α-cristobalite SiO2(101) with 4.9 single silanols per nm², band of the Hf-O stretch of OH bonded to Hf (one mode per cell) at the reacting site after the step O-Hf(NEtMe)(OH)2* + H2O → O-Hf(OH)3* + HNEtMe (earlier: Hf(NEtMe)4 binds at O-H and loses NEtMe as HNEtMe, then H2O replaces the grafted group's NEtMe with OH, releasing HNEtMe (twice)), 1.6 nm² cell; DFT (PBEsol) (remark: the product may have lower forms); mean length of the stretching bonds: 1.918 Å